Simulation summary

DFT-r2SCAN gives Ni8W (#139) a lowest optical phonon at the zone centre (negative if imaginary) of 149.1 cm⁻¹. DFT-r2SCAN gives AlB2P3 (#156) (-1.5% uniaxial deformation along [0001]) a lowest optical phonon at the zone centre (negative if imaginary) of 120.2 cm⁻¹, a mean lattice thermal conductivity at 300 K of 83.72 W/(m K), a lattice thermal conductivity across the c axis at 300 K of 94.79 W/(m K), a lattice thermal conductivity along the c axis at 300 K of 61.60 W/(m K) and a mean lattice thermal conductivity at 300 K with a single isotope of each element of 85.98 W/(m K). DFT-r2SCAN predicts that InCaSr2O (#123) has a lowest optical phonon at the zone centre (negative if imaginary) of 75.94 cm⁻¹, a resistivity from phonons at 300 K (in the basal plane) of 45.62 μΩ cm, a resistivity from phonons at 300 K (along c) of 28.88 μΩ cm, an electron-phonon coupling constant λ of 0.251 and an electrons' mean free path at 300 K of 8.696 nm. DFT-PBEsol predicts that PdBaGe2 (#166) has a lowest optical phonon at the zone centre (negative if imaginary) of 89.49 cm⁻¹, a resistivity from phonons at 300 K (in the basal plane) of 25.54 μΩ cm, a resistivity from phonons at 300 K (along c) of 47.47 μΩ cm, an electron-phonon coupling constant λ of 0.402 and an electrons' mean free path at 300 K of 7.519 nm. DFT-HSE06 predicts that SnCd4GeO8 (#12) (biaxial ε∥ = +1.5%, (010) plane) has a lowest optical phonon at the zone centre (negative if imaginary) of 59.30 cm⁻¹. DFT-r2SCAN predicts that FeCo2Ga3 (P4/mmm) (remark: doubtful: it relaxed to a cell whose proportions differ from the given one's by over 8%) has a lowest optical phonon at the zone centre (negative if imaginary) of 107.9 cm⁻¹. DFT-PBEsol gives AuBO2 (#69) a lowest optical phonon at the zone centre (negative if imaginary) of 85.89 cm⁻¹. DFT-HSE06 predicts that Ni5Nb (#216) (at 2 GPa) has a lowest optical phonon at the zone centre (negative if imaginary) of 113.3 cm⁻¹. DFT-r2SCAN gives Ga4BSb5 (I-4m2) a lowest optical phonon at the zone centre (negative if imaginary) of 46.79 cm⁻¹. DFT (LDA) predicts that L12 Rh3V (-2.4% uniaxial deformation along [001]) has a lowest optical phonon at the zone centre (negative if imaginary) of 139.5 cm⁻¹. HSE12 predicts that AuYSTe (#166) has a lowest optical phonon at the zone centre (negative if imaginary) of -31.58 cm⁻¹. r2SCAN+rVV10 predicts that SrPb2O2F2 (C2/m) has a lowest optical phonon at the zone centre (negative if imaginary) of 28.33 cm⁻¹. DFT-r2SCAN predicts that YKS2 (#166) (biaxial ε∥ = +1%, (11-20) plane) has a lowest optical phonon at the zone centre (negative if imaginary) of 100.8 cm⁻¹, a mean electronic relative permittivity of 4.389 and a long-wavelength refractive index (mean over directions) of 2.095. DFT-HSE06 gives Pb2Ge2SeSTe2 (#6) (remark: doubtful: the cells may differ in a second way, such as a distortion that only some of them made, so their differences needn't come from the stated change) a lowest optical phonon at the zone centre (negative if imaginary) of 39.72 cm⁻¹. DFT-r2SCAN predicts that Zn4CdSe2Te3 (#160) (-1% uniaxial deformation along [1-100]) has a lowest optical phonon at the zone centre (negative if imaginary) of 25.71 cm⁻¹. optB88-vdW gives Al3Ru2 (#164) a lowest optical phonon at the zone centre (negative if imaginary) of 143.0 cm⁻¹.